optB88-vdW predicts that a neutral In-on-Ga antisite (In(Ga)) (site 2 of 2) in InGa2P3 (P63mc) (36-atom host supercell, chemical potentials taken from the elemental phases) (remark: doubtful: it includes the strain energy of another functional's geometry) has an energy of formation of 0.60 eV.

DFT-PBE predicts that a neutral Y vacancy (V(Y)) in YIn2N3 (P-3m1) (24-atom host supercell, chemical potentials taken from the elemental phases) (remark: doubtful: it includes the strain energy of another functional's geometry) has an energy of formation of 7.80 eV.

MACE-MPA-0 (machine-learned potential) predicts that a neutral Si vacancy (V(Si)) in HfNiSi (I-4m2) (-0.75% biaxial strain in the (001) plane of the ordered structure, 24-atom supercell, referenced to the pure elements) has an energy of formation of 3.91 eV.

DFT-PBEsol gives a neutral Ta vacancy (V(Ta)) in ZrTaB4 (P6/mmm) (24-atom host supercell, chemical potentials taken from the elemental phases) an energy of formation of 2.88 eV.

DFT (LDA) predicts that a neutral Ga-on-In antisite (Ga(In)) (site 2 of 2) in In2GaAlP4 (R3m) (32-atom host supercell, chemical potentials taken from the elemental phases) (remark: doubtful: it includes the strain energy of another functional's geometry) has an energy of formation of -0.25 eV.

PBEsol+D3 predicts that a neutral N interstitial (N(i)) in MgGeN2 (R3m) (28-atom host supercell, chemical potentials taken from the elemental phases) (remark: doubtful: it includes the strain energy of another functional's geometry) has an energy of formation of 2.71 eV.

DFT (r2SCAN) gives a neutral Ga vacancy (V(Ga)) in Cu2GaInO4 (P-3m1) (32-atom host supercell, chemical potentials taken from the elemental phases) an energy of formation of 6.69 eV.

DFT (r2SCAN) predicts that a neutral Al-on-Cd antisite (Al(Cd)) in spinel CdAl2O4 (28-atom host supercell, chemical potentials taken from the elemental phases) (remark: doubtful: it includes the strain energy of another functional's geometry) has an energy of formation of -1.77 eV.

DFT (r2SCAN) gives a neutral Si-on-C antisite (Si(C)) in CSi3 (P-4m2) (32-site supercell, μ_C at the C-rich limit) (remark: doubtful: it includes the strain energy of another functional's geometry) an energy of formation of -0.60 eV.

DFT-PBEsol predicts that a neutral Al vacancy (V(Al)) (site 2 of 6) in InAl6P5As2 (Imm2) (28-atom host supercell, chemical potentials taken from the elemental phases) has an energy of formation of 4.91 eV.

DFT (LDA) gives a neutral S vacancy (V(S)) in Rb2S (Pnma) (24-site supercell, μ_S at the S-rich limit) (remark: doubtful: it includes the strain energy of another functional's geometry) an energy of formation of 3.96 eV.

DFT-PBEsol gives a neutral O interstitial in Li2O (Fm-3m) (48-atom cell, Li-rich) an energy of formation of 6.81 eV.

DFT-PBEsol gives a neutral Se-on-Ag antisite in Na4Ag4SeSTe2 (I4mm) (24-atom cell, from the pure elements) an energy of formation of 1.07 eV.

DFT (r2SCAN) predicts that a neutral I-on-Ge antisite (I(Ge)) in GeBrI (P3m1) (27-atom host supercell, chemical potentials taken from the elemental phases) (remark: doubtful: it includes the strain energy of another functional's geometry) has an energy of formation of 2.37 eV.

revPBE+D3(BJ) gives neutral H in an interstitial position (H(i)) in In4Sb3As (P-43m) (32-atom host supercell, chemical potentials taken from the elemental phases) (remark: doubtful: it includes the strain energy of another functional's geometry) an energy of formation of 0.80 eV.

DFT-PBE gives a neutral Mg vacancy (V(Mg)) (site 1 of 2) in MgZn2O3 (R3) (24-atom host supercell, chemical potentials taken from the elemental phases) (remark: doubtful: it includes the strain energy of another functional's geometry) an energy of formation of 8.02 eV.